DFT results

TlCuO [C2/c] / r2SCAN+U / shear modulus 7 GPa / Young's modulus 19.1 GPa
CsWReSiN$_{6}$(100) surface [I4$_{1}$/a] / r²SCAN / ionization potential 5.70 eV
Rb$_{4}$KTlCd$_{2}$Ga$_{2}$Se$_{8}$ [P2$_{1}$], temperature: 300 / Boltzmann equation in r2SCAN / mean lattice thermal conductivity at 300 K by the Boltzmann equation in r2SCAN 0.25 W/(m K) / lattice thermal conductivity in its worst direction at 300 K by the Boltzmann equation in r2SCAN 0.20 W/(m K) / ratio of the best direction's lattice thermal conductivity to the worst's at 300 K by the Boltzmann equation in r2SCAN 1.60 / mean width of the phonons, as a share of their frequency, in r2SCAN at 300 K 6.0 % / share of the lattice thermal conductivity that is tunnelling between modes in r2SCAN at 300 K 58 %
LaGaO [Cmcm], (150) surface / r²SCAN / surface energy 0.76 J/m2
CsNi2CoO6 [P-31m], temperature: 600, bands: hse06, carriers: electrons, doping: 19 / phonons at Γ and the response to a field (r2SCAN+U+rVV10) / static permittivity, as AMSET was given it 9.6 / polar phonon's effective energy 18 meV
BiHgSe(0001) surface [P$\bar{3}$m1] / r2SCAN+rVV10 / surface energy 0.17 J/m2
CuAl2-type FeGe$_{2}$ / r²SCAN / shear modulus 88 GPa / Young's modulus 212 GPa
NaCuSiS$_{3}$ [Cc] / r²SCAN / volume 20.3 Å³/atom
Sb$_{2}$Te$_{2}$S [R$\bar{3}$m] / a fit to the RPA's screening (on r2SCAN's bands) / inverse range of the screening 1.18 Å⁻¹
Na$_{6}$(XeO$_{6}$)(O$_{2}$) [P$\bar{1}$] / r²SCAN / density 3.44 g/cm³ / cohesive energy 2.85 eV/atom
Ti$_{3}$NbW$_{2}$C$_{6}$ [C2/m] / linear response in r2SCAN / electron-phonon coupling λ in r2SCAN 0.88
In3AlN4 [Cm] / DD-RSH-CAM with spin-orbit coupling / calculated band gap 1.56 eV
Sc$_{3}$SiSe$_{2}$ [Immm], spin-orbit: if heavy / r²SCAN / phonon-limited resistivity at 300 K along the best direction in r2SCAN, with any correction for spin-orbit coupling 16.70 μΩ cm / ratio of the highest to the lowest resistivity by direction in r2SCAN, with any correction for spin-orbit coupling 1.28 / phonon-limited resistivity at 77 K by Ziman's formula in r2SCAN, with any correction for spin-orbit coupling 2.17 μΩ cm / rise of the phonon-limited resistivity with temperature at 300 K in r2SCAN, with any correction for spin-orbit coupling 0.385 % per K / Drude lifetime of the electrons at 300 K in r2SCAN, with any correction for spin-orbit coupling 16.5 fs / plasma energy in r2SCAN, with any correction for spin-orbit coupling 3.93 eV
Fe$_{3}$CoSi$_{4}$ [P1] / r²SCAN / shear modulus 139 GPa / Young's modulus 347 GPa
TiFe$_{3}$ [Fm$\bar{3}$m] / r²SCAN / volume 12.4 Å³/atom
Ti2CN [R-3m] / phonons alone in r2SCAN, at 300 K / mean free path of electrons at 300 K in r2SCAN 7.0 nm